Calculated properties

With HSE06, we obtain for Sr2VInAl2S8 (space group P-42m) a shear modulus (Hill average) of 18.75 GPa, a Young's modulus (Hill average) of 47.76 GPa, a largest spin moment on one atom of 1.839 μB, an energy of mixing from SrVAlS4 and SrInAlS4 in the P4/nbm structure of 3.424 meV/atom, a Poisson's ratio (Hill average) of 0.274 and a longitudinal speed of sound in a polycrystal of 4.407 km/s.

Calculations on C7NH3Se (space group P1) with PET-OMat-S+D3(BJ) (machine-learned potential) yield a shear modulus (Hill average) of 17.61 GPa, a Young's modulus (Hill average) of 44.70 GPa, a highest zone-centre vibration of the computed cell of 3124 cm⁻¹ and a Poisson's ratio (Hill average) of 0.270.

Calculations on Cr2WPt (space group Ama2) with SevenNet-0 (machine-learned potential) yield a shear modulus (Hill average) of 40.64 GPa, a Young's modulus (Hill average) of 115.8 GPa, a highest zone-centre vibration of the computed cell of 265.4 cm⁻¹, an energy of mixing from Cr3Pt and W3Pt in the Pm-3n structure of 18.95 meV/atom, a Poisson's ratio (Hill average) of 0.425 and a longitudinal speed of sound in a polycrystal of 4.658 km/s.

With PET-MAD-S 1.6+D3(BJ) (machine-learned potential), we obtain for MgTa2Se2S2 (space group Pnnm) a shear modulus (Hill average) of 51.95 GPa, a Young's modulus (Hill average) of 128.2 GPa, a highest zone-centre vibration of the computed cell of 397.0 cm⁻¹, an energy of mixing from MgTa2S4 and MgTa2Se4 in the Pnnm structure of 21.42 meV/atom, a Poisson's ratio (Hill average) of 0.234 and a longitudinal speed of sound in a polycrystal of 4.453 km/s.

Calculations on SrMgPd2Ga (space group I-4m2) with PET-OMat-S (machine-learned potential) yield a shear modulus (Hill average) of 17.81 GPa, a Young's modulus (Hill average) of 48.65 GPa, an elastic constant C11 of 76.05 GPa, an elastic constant C12 of 45.77 GPa, an elastic constant C13 of 55.20 GPa and an elastic constant C33 of 83.24 GPa.

With PET-MAD-S 1.6 (machine-learned potential), we obtain for Ca2LaIr (space group Pnma) a shear modulus (Hill average) of 20.06 GPa, a Young's modulus (Hill average) of 50.08 GPa, a Poisson's ratio (Hill average) of 0.248, a longitudinal speed of sound in a polycrystal of 3.244 km/s, a transverse speed of sound in a polycrystal of 1.877 km/s and an elastic Debye temperature of 199.6 K.

Calculations on HfTiFeIr (space group F-43m) with MACE-MPA-0 (machine-learned potential) yield a shear modulus (Hill average) of 65.48 GPa, a Young's modulus (Hill average) of 174.4 GPa, an elastic constant C11 of 250.5 GPa, an elastic constant C12 of 134.5 GPa, an elastic constant C44 of 70.99 GPa and a Poisson's ratio (Hill average) of 0.332.

Calculations on Cs2CdNiF6 (space group Fm-3m) with HSE06 (remark: not the ground state) yield a shear modulus (Hill average) of 32.50 GPa, a Young's modulus (Hill average) of 83.89 GPa, an elastic constant C11 of 109.1 GPa, an elastic constant C12 of 45.51 GPa, an elastic constant C44 of 32.97 GPa and a largest spin moment on one atom of 1.813 μB.

With PBEsol, we obtain for NaLa2TlS4 (space group P2/m) a shear modulus (Hill average) of 22.30 GPa, a Young's modulus (Hill average) of 57.15 GPa, a Poisson's ratio (Hill average) of 0.281, a longitudinal speed of sound in a polycrystal of 3.865 km/s, a transverse speed of sound in a polycrystal of 2.132 km/s and an elastic Debye temperature of 236.3 K.

Calculations on Sr4Pd8BiSb3 (space group Fmm2) with PET-OMat-S (machine-learned potential) yield a shear modulus (Hill average) of 17.14 GPa, a Young's modulus (Hill average) of 45.61 GPa, a highest zone-centre vibration of the computed cell of 183.7 cm⁻¹, an energy of mixing from SrPd2Bi and SrPd2Sb in the Pmmn structure of 0.372 meV/atom, a Poisson's ratio (Hill average) of 0.331 and a longitudinal speed of sound in a polycrystal of 2.993 km/s.

With rVV10, we obtain for AuTe2Br (space group P1) a shear modulus (Hill average) of 8.72 GPa, a Young's modulus (Hill average) of 24.14 GPa and a Poisson's ratio (Hill average) of 0.384.

With MACE-MPA-0 (machine-learned potential), we obtain for La2AuGe (space group P4/mmm) a shear modulus (Hill average) of 8.76 GPa, a Young's modulus (Hill average) of 25.11 GPa, an elastic constant C11 of 66.25 GPa, an elastic constant C12 of 62.34 GPa, an elastic constant C13 of 56.02 GPa and an elastic constant C33 of 75.46 GPa.

Calculations on SrCaGe (space group P4/nmm) with MACE-MPA-0 (machine-learned potential) yield a shear modulus (Hill average) of 22.20 GPa, a Young's modulus (Hill average) of 55.70 GPa, an elastic constant C11 of 68.57 GPa, an elastic constant C12 of 16.26 GPa, an elastic constant C13 of 27.53 GPa and an elastic constant C33 of 60.77 GPa.

Calculations on Nb8As3P5 (space group Pmm2) with PET-MAD-S 1.6 (machine-learned potential) yield a shear modulus (Hill average) of 95.45 GPa, a Young's modulus (Hill average) of 240.1 GPa and a Poisson's ratio (Hill average) of 0.258.

With MACE-MPA-0 (machine-learned potential), we obtain for Ti4NbRu5 (space group P4/mmm) a shear modulus (Hill average) of 78.74 GPa, a Young's modulus (Hill average) of 211.2 GPa, an elastic constant C11 of 377.7 GPa, an elastic constant C12 of 131.0 GPa, an elastic constant C13 of 170.0 GPa and an elastic constant C33 of 301.0 GPa.

Calculations on Fr3Ag3Sb2 (space group R-3m) with PET-MAD-S 1.6 (machine-learned potential) yield a shear modulus (Hill average) of 4.63 GPa, a Young's modulus (Hill average) of 12.64 GPa, an elastic constant C11 of 22.98 GPa, an elastic constant C12 of 9.93 GPa, an elastic constant C13 of 10.94 GPa and an elastic constant C33 of 32.81 GPa.

With PBEsol, we obtain for NaLa2TlSe4 (space group P2/m) a shear modulus (Hill average) of 20.11 GPa, a Young's modulus (Hill average) of 51.35 GPa, a Poisson's ratio (Hill average) of 0.277, a longitudinal speed of sound in a polycrystal of 3.367 km/s, a transverse speed of sound in a polycrystal of 1.870 km/s and an elastic Debye temperature of 200.4 K.

Calculations on MnNiCu2 (space group I-4m2) with PET-OMat-S (machine-learned potential) yield a shear modulus (Hill average) of 61.00 GPa, a Young's modulus (Hill average) of 159.4 GPa, an elastic constant C11 of 182.1 GPa, an elastic constant C12 of 117.7 GPa, an elastic constant C13 of 114.7 GPa and an elastic constant C33 of 181.6 GPa.

With GFN1-xTB (tight binding), we obtain for In6AlP7 (space group R3m) a shear modulus (Hill average) of 25.95 GPa, a Young's modulus (Hill average) of 69.04 GPa, an elastic constant C11 of 105.2 GPa, an elastic constant C12 of 51.81 GPa, an elastic constant C13 of 44.71 GPa and an elastic constant C33 of 117.1 GPa.

Calculations on AlB2P2Sb (space group P3m1) with HSE06 yield a shear modulus (Hill average) of 82.51 GPa, a Young's modulus (Hill average) of 198.6 GPa, an elastic constant C11 of 222.9 GPa, an elastic constant C12 of 50.92 GPa, an elastic constant C13 of 46.43 GPa and an elastic constant C33 of 273.6 GPa.

With PET-MAD-S 1.6 (machine-learned potential), we obtain for Rh2Pt7 (space group P-31m) a shear modulus (Hill average) of 59.14 GPa, a Young's modulus (Hill average) of 163.0 GPa, an elastic constant C11 of 305.5 GPa, an elastic constant C12 of 186.2 GPa, an elastic constant C13 of 177.0 GPa and an elastic constant C33 of 321.4 GPa.

Calculations on Sr2AlO4 (space group I4/mmm) with MACE-MPA-0 (machine-learned potential) yield a shear modulus (Hill average) of 52.10 GPa, a Young's modulus (Hill average) of 133.4 GPa, an elastic constant C11 of 168.6 GPa, an elastic constant C12 of 65.99 GPa, an elastic constant C13 of 69.95 GPa and an elastic constant C33 of 160.5 GPa.

Calculations on Fe2Pt5Ni3 (space group C2/m) with PET-OMat-S (machine-learned potential) yield a shear modulus (Hill average) of 106.1 GPa, a Young's modulus (Hill average) of 271.0 GPa, a highest zone-centre vibration of the computed cell of 246.4 cm⁻¹, a Poisson's ratio (Hill average) of 0.277, a longitudinal speed of sound in a polycrystal of 4.656 km/s and a transverse speed of sound in a polycrystal of 2.584 km/s.

Calculations on LiTaCoAl (space group F-43m) with r2SCAN yield a shear modulus (Hill average) of 113.0 GPa, a Young's modulus (Hill average) of 276.0 GPa, an elastic constant C11 of 286.4 GPa, an elastic constant C12 of 104.3 GPa, an elastic constant C44 of 130.5 GPa and a Poisson's ratio (Hill average) of 0.221.